crystal & space group & method & net magnetic moment [μB/atom] \\
\hline
Mg8Mn3O11 & R-3m & r²SCAN+U & 0.00 \\